Calculated properties

formula & system & method & remark & net Ir growth per cycle (100 °C) [atoms/nm²] & net Ir growth per cycle (200 °C) [atoms/nm²] \\
\hline
Ir growth on Ir(211) by thermal ALD with alternating pulses of Ir(Cp)(COD) and H$_2$O & doses: 10 Pa for 2 s then 100 Pa for 10 s, with 5 s purges, cod: 1,5-cyclooctadiene & a mean-field microkinetic model on r²SCAN+rVV10//rev-vdW-DF2 (worse than guessing on published processes) & this model missed its lab check; every site acts as a step edge in the model; the model has no sink for the precursor's carbon, so any that stays limits growth; no growth of Ir, with solid C favoured; that may be false, as this functional puts deposition too far uphill & 0.00 & 0.00 \\